Computed values

When the reaction SiHCl3(g) → SiCl3* + H* (dissociative adsorption; SiCl3 goes to the Ge rest atom and H to the Ge adatom) at an adatom and the nearest rest atom (bare Ge and bare Ge) on clean Ge(111)-2×2 with adatoms (1.66 nm² cell) is calculated with r2SCAN+rVV10, the length of the new Si-Ge bond in the product is 2.38 Å and the length of the new H-Ge bond in the product is 1.60 Å.